Calculated properties

crystal & space group & method & result \\
\hline
RbNaOs2O8 & C2/m & r2SCAN & electron mass parallel to the b-axis 3.8 m_0; conduction-band effective mass at 20° from [101] 12 m_0 \\
CoFeP$_2$O$_8$ & P1, No. 1 & r²SCAN+U & electron mass 5° off the a-axis 4.9 m_0; electron effective mass at 18° from c* 22 m_0 \\
Lu4Al2O9 & P21/c & r2SCAN & electron mass in a direction 4° away from the perpendicular to the b–c plane 0.41 m_0; effective mass of electrons in the plane perpendicular to that direction 0.44 m_0 \\
TaRb$_2$Br$_5$Cl & I4mm, No. 107 & r²SCAN+rVV10 & ab-plane effective electron mass 1.9 m_0; electron effective mass along c 1.1 m_0 \\